K2Ti5N7 (space group R-3m) by r²SCAN => shear modulus 109 GPa, Young's modulus 271 GPa